Computed values

compound, system, method, remark, breaking Ru-O bond distance at the TS [angstrom], "ν‡ (magnitude of the imaginary frequency, fixed slab) [cm⁻¹]", ΔZPE‡ (forward) [eV]
Ru(acac)(CO)₂* → Ru(CO)₂* + acac* on Ru(10-15), acac: acetylacetonate, rev-vdW-DF2, "the barrier may be too low, as DFT didn't follow the whole path", 2.79, 70, -0.02